{"compound": "TaNb₁₄Rh", "space_group": "#123", "system": "neutral Nb vacancy (V_Nb) (site 1 of 5), 32 atoms per supercell, pure elements as reference", "method": "r2SCAN+rVV10", "E_form [eV]": 3.50}
{"compound": "Ti₃TaNb₂Ge₄", "space_group": "#38", "method": "PBEsol", "formation energy per atom [eV/atom]": -0.64}
{"compound": "AgCu2", "space_group": "I4/mmm", "system": "neutral Ag vacancy, 27-atom cell", "method": "HSE06", "DOS near EF (about ±0.4 eV) [states/eV per atom]": 0.229}
{"compound": "Sc₃Hf₂ZrN₆", "space_group": "#12", "system": "(010) surface plane, 9.5-Å-thick slab", "method": "optB88-vdW", "DOS near EF (about ±0.2 eV) [states/eV per atom]": 0.499}
{"compound": "Hf3TiVN5", "space_group": "R3m", "system": "neutral V vacancy, 40-atom cell", "method": "PBEsol", "DOS near EF (about ±0.4 eV) [states/eV per atom]": 0.389}
{"compound": "Ir₂Pd₃", "space_group": "#166", "system": "(101̄1) surface plane, 9.4-Å-thick slab", "method": "SevenNet-l3i5 (machine-learned potential)", "surface energy σ [J m⁻²]": 1.42}
{"compound": "ordered Sn₀.₅Ge₀.₅", "space_group": "#160", "method": "r2SCAN", "unit-cell parameter a [Å]": 4.335, "unit-cell parameter c [Å]": 74.56}
{"compound": "MgRh₂NiN", "space_group": "#123", "system": "Mn replacing Ni (Mn_Ni), 1 out of 6", "method": "HSE06", "net μ_spin per cell [Bohr magnetons]": 2.072, "maximum site-projected spin moment [Bohr magnetons]": 3.355}
{"compound": "Pb₃Sn₂Se₅", "space_group": "#71", "system": "(001) surface plane, 10.7-Å-thick slab", "method": "PBEsol", "workfunction [eV]": 4.72}
{"compound": "TaSnS₃Se", "space_group": "#156", "method": "HSE06+D3(BJ)", "DOS near EF (about ±0.4 eV) [states/eV per atom]": 0.212}
{"compound": "GaAlPAs", "space_group": "P3m1", "system": "(11-20) surface, 3.9 Å film", "method": "PBEsol+D3", "E_vac − E_VBM [eV]": 5.74}
{"compound": "SrGeBr4", "space_group": "C2", "system": "Li substituting for Ge, 1 in 6", "method": "PBEsol", "net μ_spin per cell [Bohr magnetons]": 1, "maximum site-projected spin moment [Bohr magnetons]": 0.215}
{"compound": "Sc3Ru2In3", "space_group": "P-62m", "system": "Cd substituting for In, 1 in 9", "method": "r2SCAN+SOC", "energy of substitution [eV]": 0.38}
{"compound": "ordered Sn₀.₅Si₀.₂₅Ge₀.₂₅O₂", "space_group": "#5", "system": "neutral Ge on the Sn site (Ge_Sn), 24 atoms per supercell, pure elements as reference", "method": "MACE-MPA-0 (machine-learned potential)", "E_form [eV]": -0.87}
{"compound": "Ti₅Rh₄Pt", "space_group": "#123", "system": "(101) surface plane, 5.7-Å-thick slab", "method": "r2SCAN", "surface energy σ [J m⁻²]": 2.29}
{"compound": "Mn₆FeGaN₂", "space_group": "#225", "system": "P replacing N (P_N), 1 out of 8", "method": "PBEsol", "remark": "doubtful", "DOS near EF (about ±0.4 eV) [states/eV per atom]": 1.010, "near-EF spin polarization [%]": 3.73, "net μ_spin per cell [Bohr magnetons]": 9.389, "maximum site-projected spin moment [Bohr magnetons]": 2.406}
{"compound": "TiPtCuAl", "space_group": "#216", "system": "neutral Ti on the Pt site (Ti_Pt), 32 atoms per supercell, pure elements as reference", "method": "vdW-DF3-opt1", "remark": "doubtful: it includes the strain energy of another functional's geometry", "E_form [eV]": 2.85}
{"compound": "ordered BeSiP₁.₅As₀.₅", "space_group": "#5", "system": "Sb replacing As (Sb_As), 1 out of 6", "method": "AM05", "remark": "doubtful: it includes the strain energy of another functional's geometry", "energy of substitution [eV]": 1.01}
{"compound": "RbSO₂H", "space_group": "#12", "system": "F replacing O (F_O) (site 2 of 3), 1 out of 16", "method": "r2SCAN", "unit-cell parameter a [Å]": 10.47, "lattice parameter b [Å]": 5.879, "unit-cell parameter c [Å]": 11.95, "avg. dopant–NN distance [Å]": 2.257, "ΔV/V (per-atom volumes) [%]": 2.105}
{"compound": "YScSe2", "space_group": "R-3m", "system": "Cl substituting for Se, 1 in 14", "method": "r2SCAN", "unit-cell parameter a [Å]": 3.973, "unit-cell parameter c [Å]": 19.46, "average nearest-neighbor distance at the 6-coordinate dopant site [Å]": 3.026, "ΔV/V (per-atom volumes) [%]": 0.252}
{"compound": "Y₂S₂Se", "space_group": "#71", "system": "(010) surface plane, 10.7-Å-thick slab", "method": "r2SCAN", "E_vac − E_VBM [eV]": 5.95}
{"compound": "La₂Rh₄GaSn₃", "space_group": "#115", "system": "neutral Ga on the La site (Ga_La), calculated in a cell of 30 atoms", "method": "r2SCAN", "average displacement of first-nearest-neighbor atoms away from the defect site [Å]": -0.068, "maximum host-atom displacement [Å]": 1.592}
{"compound": "ordered TiMoS₀.₅Se₃.₅", "space_group": "#156", "system": "neutral Ti vacancy (V_Ti) (site 1 of 2), 36 atoms per supercell, pure elements as reference", "method": "rev-vdW-DF2", "remark": "doubtful: the cells may differ in a second way, such as a distortion that only some of them made, so their differences needn't come from the stated change", "E_form [eV]": 4.26}
{"compound": "Nb₅V₃C₃N₅", "space_group": "#156", "system": "Hf replacing Nb (Hf_Nb) (site 1 of 5), 20% Hf-doped", "method": "r2SCAN+D3(BJ)-ATM", "DOS near EF (about ±0.4 eV) [states/eV per atom]": 0.543}
{"compound": "MgHfPt₂Sb₂", "space_group": "#122", "system": "(110) surface plane, 4.5-Å-thick slab", "method": "PBEsol", "CBM depth below vacuum [eV]": 4.03}
{"compound": "BaPt₂As₂", "space_group": "#139", "system": "(100) surface plane, 4.5-Å-thick slab", "method": "PBEsol", "DOS near EF (about ±0.2 eV) [states/eV per atom]": 0.783}
{"compound": "Y₂IrGa", "space_group": "#123", "system": "neutral N interstitial (Nᵢ), calculated in a cell of 32 atoms", "method": "HSE06", "DOS near EF (about ±0.4 eV) [states/eV per atom]": 0.385}
{"compound": "molybdenum digermanide (MoGe₂)", "space_group": "#180", "method": "rSCAN", "formation energy per atom [eV/atom]": -0.06}
{"compound": "Si₁₁C", "space_group": "#115", "system": "neutral Si vacancy (V_Si) (site 4 of 6), 48-atom simulation cell, Si-rich chemical potentials", "method": "PBEsol", "E_form [eV]": 2.87}
{"compound": "Mg₃Ru", "space_group": "#139", "system": "(100) surface plane, 4.1-Å-thick slab", "method": "HISS", "remark": "doubtful: it includes the strain energy of another functional's geometry", "surface energy σ [J m⁻²]": 0.84}
{"compound": "Ag₉Cu", "space_group": "#83", "system": "(101) surface plane, 6.8-Å-thick slab", "method": "HSE06", "remark": "doubtful", "workfunction [eV]": 4.04}
{"compound": "Co₄PdNi", "space_group": "#38", "system": "(010) surface plane, 7.6-Å-thick slab", "method": "HISS", "calculated band gap [eV]": 0.00}